Simulation summary

Calculations on tetragonal Al2NiRh (P4/mmm, No. 123) (at 1.5 GPa) with GGA-PBE yield an a of 2.953 Å, a lattice parameter c of 5.849 Å, a mass density of 7.019 g/cm3, an average distance from each atom to its closest neighbor of 2.532 Å, a shortest Ni–neighbor distance in the first coordination shell of 2.514 Å and a d_max from Ni to its first coordination shell of 2.514 Å.
With GGA-PBE, we obtain for zinc-blende indium monophosphide (-0.5% uniaxial strain along [110]) a calculated E_gap of 0.64 eV. Measurements on unstrained InP (zincblende, F-43m) find a band gap of 1.42 eV (0 K).